Simulation summary

At the DFT-PBEsol level, a (001) thin film of CaRb2H4 (about 15 Å thick, with bromine in place of the outermost hydrogen) shows a VBM depth below vacuum of 5.80 eV.
At the DFT (LDA) level, a (0001) film of FeCo2 (about 12 Å thick ({111} on the underlying cubic axes), with Pd for the outermost Co) shows a computed bandgap energy of 0.00 eV.
At the DFT-r2SCAN level, a neutral tellurium-site vacancy in a sheet of WTe2 (supercell of 36 atoms, under tellurium-rich conditions) (remark: doubtful: it includes the strain energy of another functional's geometry) shows a formation energy of 2.15 eV.
At the WC level, CsBaI3 (space group Pnma) shows a formation energy per atom of -2.11 eV atom⁻¹.
According to DFT-PBEsol, B1 TaC has an electronic DOS in a window of about ±0.2 eV centered on the Fermi energy of 0.315 states/eV per atom and a mean Fermi velocity ⟨vF⟩ of 9.583 10⁵ m/s.
According to rev-vdW-DF2, an isolated sheet of Zn3SiSe (space group P3m1) (1 ML) has a computed bandgap energy of 0.00 eV.
According to revPBE, a (0 1 0)-oriented surface of monoclinic TcO2 (7.1 Å slab) has a computed bandgap energy of 0.00 eV.
At the r²SCAN+rVV10 level, an isolated sheet of CdI2-type HfS2 (1 ML) shows a computed Eg^dir of 2.397 eV.
At the DFT-PBEsol level, a neutral aluminum-site vacancy (8-fold site) in Al4NiCoRu2 (space group R-3m) (32-site supercell, all Δμ = 0 relative to the elemental phases) shows a formation energy of 3.70 eV.
According to PBE+D3(BJ), an isolated sheet of GaS (space group P-6m2) (4 ML) has an electron affinity (EA) of 3.98 eV.
At the vdW-DF level, a (11-20)-oriented surface of MoWC (space group P3m1) (6.1 Å slab) shows a vacuum work function of 4.00 eV.
According to DFT-PBEsol, a (0 0 1)-oriented surface of Ti3CN2 (space group Immm) (4.5 Å slab) has an electronic DOS in a window of about ±0.2 eV centered on the Fermi energy of 0.306 states/eV per atom.
At the optB88-vdW level, a (1 1 0)-oriented surface of Cr5W2 (space group C2/m) (12.0 Å slab) (remark: doubtful) shows a vacuum work function of 4.67 eV.
At the PET-OMat-S (machine-learned potential) level, NiNa2Cl4 (space group Pbam) shows a volume of 21.7 Å3/atom.
At the DFT (LDA) level, ordered Cd0.5Zn0.5Te0.75Se0.25 (space group R3m) (remark: doubtful: the cell and its end members may not have kept one structure) shows a ΔE_mix vs. R3m CdZnSe2 and R3m CdZnTe2 of 0.586 meV/atom.
According to DFT-r2SCAN, an isolated sheet of ordered ZrNCl0.75Br0.25 has an effective mass of electrons of 0.36 m_0.
According to SevenNet-0 (machine-learned potential), the neutral carbon interstitial in ordered Ca0.75Sr0.25 (space group Pm-3m) (supercell of 32 atoms, under strontium-rich conditions) has a formation energy of 0.50 eV.
At the DFT-PBEsol level, a neutral tin-site vacancy (site 1 of 2) in Sn3N4 (space group P31c) (periodic cell with 28 atoms) (remark: doubtful) shows a total spin magnetic moment of the cell of 4 μ_B.
At the PBE+rVV10L level, the (001) surface of rock-salt TiN (space group Fm-3m) (4.3 Å film) (remark: doubtful: it includes the strain energy of another functional's geometry) shows a surface energy σ of 1.65 J m⁻².
At the DFT-PBE level, ordered CaBe2As0.5P1.5 (space group Cm) (remark: doubtful) shows an average high-frequency dielectric constant of 9.803 and a zero-frequency electronic refractive index (directional average) of 3.131.
According to WC, a (1 1 0)-oriented surface of MgAgAs-type PtTiGe (10.4 Å slab) has a VBM depth below vacuum of 4.31 eV.
At the MACE-MPA-0 (machine-learned potential) level, Bi3AlGa2 (space group I-4m2) shows a bulk modulus B of 45 GPa.
According to DFT-PBEsol, BaSeS (space group Cc) has a G_VRH of 12.47 GPa and an E_VRH of 33.69 GPa.
According to DFT (LDA), a (1 0 0)-oriented surface of FeB-type HfSi (space group Pnma) (13.7 Å slab) has an electronic DOS in a window of about ±0.2 eV centered on the Fermi energy of 0.446 states/eV per atom.
According to PET-OMAD-S (machine-learned potential), B4Sb3As (space group P-43m) has a polycrystalline shear wave velocity of 3.522 km s⁻¹ and a Debye temperature derived from elastic moduli of 453.6 K.
According to PET-MAD-S 1.6+D3(BJ) (machine-learned potential), BaSnF4 (space group P4/nmm) has a volume of 16.8 Å3/atom.
At the DFT-PBE level, neutral antisite antimony on the aluminum sublattice (site 2 of 6) in ordered AlAs0.5Sb0.5 (space group P1) (periodic cell with 24 atoms) shows a computed occupied-unoccupied gap of 0.000 eV.
At the DFT-PBE level, VKSe2 (space group C2/c) shows an electronic DOS in a window of about ±0.2 eV centered on the Fermi energy of 0.598 states/eV per atom.
According to PBE+D3(BJ), InBi2SbTe3Se3 (space group Cm) has a volume of 29.9 Å3/atom.
At the r²SCAN+D3(BJ) level, a sheet of BiSbSe2Te (space group R3m) (1 layer) shows a VBM depth below vacuum of 5.80 eV.
According to DFT-PBEsol, Li2SeO4 (space group P21/c) has an effective mass of electrons of 0.75 m_0.
At the DFT (LDA) level, a (11-20)-oriented surface of ordered Mg0.5Zn0.5O (space group R3m) (9.8 Å slab) shows a VBM depth below vacuum of 5.97 eV.